Calculated properties

[MS0] Ag₉BS₆ [#1], neutral Ag vacancy defect (site 9 of 9), 32-atom cell: computed max. energy gap near E_F = 0.692 eV, computed gap between the highest occupied and lowest unoccupied levels = 0.000 eV
[DFT-PBEsol] BaMg₂FeH₈ [#164], Ga on the Mg site, 1 in 6 (remark: doubtful): net spin magnetisation per cell = 0.145 μB, maximum atom-resolved spin moment = 0.023 μB
[DFT (LDA)] ScS₃ [#11] (remark: doubtful): mean density of states in a window of roughly ±0.4 eV centred on E_F = 0.197 states/eV per atom
[PET-MAD-S 1.6 (machine-learned potential)] YScAu₂Ge₂ [#156]: bulk modulus B = 99 GPa
[DFT-HSE06] PtRhNiAl3 [I4/mmm]: E_form = -1.05 eV per atom
[r2SCAN-L] TaIr [#51]: mean density of states in a window of roughly ±0.4 eV centred on E_F = 0.762 states/eV per atom
[DFT-PBEsol] Rb₂CdZn₂S₄ [#12]: volume = 23.7 A^3/atom
[r2SCAN+rVV10] KZnP [#194]: E_form = -0.58 eV per atom
[HSE12s] Ta₄NbFe [#12] (remark: doubtful): formation energy referenced to the C2/m phases of Ta₅Fe and Nb₅Fe = -16.59 meV atom⁻¹
[PET-OMat-S (machine-learned potential)] (100)-oriented Cu₃In surface [#139], 7.6 Å film: surface energy = 1.16 J m-2
[DFT-HSE06] Ti₃WMo₂B₄ [#38], neutral Mo vacancy defect, 30-atom cell, from the pure elements (remark: doubtful: it includes the strain energy of another functional's geometry): E_form = 5.20 eV
[SevenNet-l3i5 (machine-learned potential)] La₂Pt₃AgSn₄ [#115], Bi on the Sn site (site 2 of 3), 1 in 16: ΔE_sub = 0.62 eV